Relaxed structures from a DFT study of these cases:
- bulk wurtzite Al0.86Sc0.14N; ordered alloy with zigzag chains of the rarer cation, stress-free
- bulk NiAs-type WN; stress-free
- a shorted capacitor of wurtzite Al0.86Sc0.14N (0001) between W-ended WN(0001) electrodes; 8 cation planes thick, ordered alloy with zigzag chains of the rarer cation, NiAs-type WN strained to fit the film, abrupt single-domain model

They can include metastable forms, forms that only their symmetry keeps from distorting, and reference structures, such as a clean host or a free molecule. Many lattices were held, and may come from another functional. Learned potentials proposed many of the starting structures, and made any amorphous part.

A periodic stack of film and electrode (48 Al, 92 N, 8 Sc and 45 W atoms), relaxed in r2SCAN+rVV10 with its third lattice vector free:
193
Lattice="8.3742 0 0 -4.2013 7.2682 0 -2.0426 0.1115 34.3155" pbc="T T T"
Al 2.386 2.104 0.014
Al 4.857 4.121 0.046
Al 1.799 5.155 0.024
Al -1.169 6.271 0.037
N 5.334 1.059 1.828
N -0.584 3.065 1.849
N 2.448 2.303 1.861
N 4.854 4.142 1.937
N 1.751 5.174 1.883
N -1.061 6.135 1.924
N 3.971 7.232 2.099
Sc 1.81 0.371 2.361
Al 7.08 1.421 2.509
Al 4.207 2.47 2.496
Al 1.163 3.494 2.502
Al -1.749 4.485 2.485
Al 3.547 5.439 2.477
Al 0.646 6.578 2.493
N 7.023 1.533 4.369
N 4.18 2.418 4.375
N 1.131 3.444 4.381
N -1.789 4.526 4.376
N 3.517 5.332 4.357
N 0.659 6.576 4.382
N 1.925 0.381 4.514
Sc -4.277 7.248 4.879
Al 5.321 1.055 4.991
Al 2.412 2.148 4.975
Al -0.643 3.148 4.991
Al 4.805 4.114 4.96
Al 1.763 5.139 4.982
Al -1.128 6.21 4.958
N -1.074 6.105 6.839
N 5.32 1.049 6.877
N 2.44 2.261 6.85
N -0.608 3.087 6.876
N 4.827 4.167 6.858
N 1.777 5.178 6.865
N -4.352 7.236 7.013
Sc 1.853 0.359 7.396
Al 7.09 1.415 7.471
Al 4.201 2.476 7.468
Al 1.165 3.491 7.465
Al -1.77 4.477 7.459
Al 3.546 5.456 7.459
Al 0.638 6.559 7.46
N -1.338 1.514 9.345
N 3.521 5.352 9.336
N 4.184 2.437 9.355
N 1.138 3.446 9.358
N -1.803 4.531 9.354
N 0.641 6.565 9.356
N 1.937 0.379 9.516
Sc -4.269 7.252 9.889
Al 5.32 1.053 9.951
Al 2.417 2.159 9.959
Al -0.641 3.144 9.953
Al 4.799 4.125 9.951
Al 1.762 5.142 9.956
Al -1.126 6.199 9.959
N 2.441 2.263 11.834
N 4.824 4.175 11.849
N 1.78 5.183 11.847
N -1.073 6.104 11.833
N 5.319 1.047 11.851
N -0.605 3.09 11.85
N -4.349 7.239 11.997
Sc 1.854 0.362 12.384
Al -1.283 1.416 12.445
Al 4.202 2.477 12.446
Al 1.17 3.496 12.447
Al -1.769 4.476 12.442
Al 0.639 6.558 12.449
Al 3.544 5.468 12.454
N -1.334 1.514 14.316
N 4.19 2.443 14.334
N -1.802 4.53 14.334
N 3.52 5.378 14.333
N 1.154 3.449 14.35
N 0.636 6.557 14.357
N 1.936 0.379 14.493
Al 5.323 1.052 14.921
Al -0.634 3.146 14.919
Al 4.797 4.139 14.922
Sc -4.265 7.277 14.916
Al 2.431 2.147 14.953
Al 1.77 5.142 14.958
Al -1.142 6.198 14.96
N 5.319 1.042 16.815
N 2.474 2.247 16.828
N -0.588 3.097 16.804
N 4.812 4.206 16.817
N -1.107 6.09 16.84
N 1.796 5.185 16.89
N -4.392 7.299 17.025
Sc 1.836 0.375 17.517
Al -1.322 1.485 17.488
Al 4.256 2.487 17.452
Al 1.194 3.473 17.464
Al -1.787 4.43 17.459
Al 3.567 5.515 17.5
Al 0.61 6.553 17.45
W -0.804 0.315 20.032
W -2.252 2.744 20.038
W 1.928 5.179 19.99
W 4.724 0.331 20.073
W 3.31 2.735 20.101
W 0.57 2.755 20.114
W -3.645 5.183 20.096
W -0.858 5.206 20.092
W 1.964 0.341 20.279
N 1.942 6.782 21.428
N -0.874 1.912 21.463
N 4.723 1.962 21.488
N -2.23 4.357 21.491
N 0.547 4.382 21.457
N 3.311 4.378 21.452
N -3.691 6.756 21.527
N -0.802 6.769 21.548
N 1.921 1.988 21.569
W -0.865 0.323 22.977
W 1.941 0.327 22.999
W 4.768 0.353 22.985
W -2.245 2.748 22.97
W 0.516 2.774 22.997
W 3.344 2.793 22.991
W -3.651 5.16 22.992
W -0.834 5.16 22.993
W 1.934 5.187 22.976
N 0.554 1.145 24.408
N 3.348 1.143 24.398
N 6.143 1.149 24.443
N -0.858 3.564 24.443
N 1.934 3.566 24.418
N 4.744 3.558 24.44
N -2.249 5.98 24.411
N 0.54 5.996 24.421
N 3.338 5.984 24.422
W -0.837 0.333 25.892
W 1.95 0.326 25.892
W 4.73 0.338 25.88
W 0.544 2.747 25.891
W 3.332 2.738 25.893
W -2.247 2.753 25.89
W -3.645 5.171 25.896
W -0.867 5.18 25.893
W 1.934 5.182 25.895
N 3.325 4.368 27.343
N -0.846 1.938 27.368
N 1.934 1.938 27.357
N 4.728 1.942 27.363
N -2.265 4.361 27.367
N 0.541 4.368 27.356
N -3.656 6.778 27.352
N -0.863 6.787 27.36
N 1.931 6.787 27.35
W -0.833 0.328 28.823
W 1.934 0.335 28.786
W 4.739 0.314 28.774
W -2.244 2.75 28.803
W 0.554 2.761 28.801
W 3.337 2.771 28.804
W -3.661 5.17 28.812
W -0.86 5.163 28.801
W 1.936 5.183 28.822
N 3.321 1.161 30.243
N -2.17 1.129 30.317
N 0.601 1.147 30.318
N -3.661 3.516 30.316
N -0.84 3.577 30.325
N 1.951 3.609 30.332
N -2.289 5.941 30.305
N 0.516 6.017 30.303
N -5.048 5.993 30.37
W 4.784 0.449 31.612
W 2.006 0.218 31.654
W -2.176 2.673 31.734
W 3.222 2.702 31.733
W 0.579 2.845 31.728
W -0.957 5.183 31.731
W -0.658 0.335 31.796
W -3.744 5.032 31.768
W 1.828 5.342 31.797
N 4.873 1.769 33.444
N -0.895 3.574 33.486
N 2.1 2.557 33.668
N -1.415 6.682 33.676
N -3.814 4.728 33.888
N 1.531 5.407 33.891
N -0.248 0.483 34.105
Sc 6.148 0.12 34.231
Al 3.245 1.177 34.248
Al -2.711 3.326 34.295
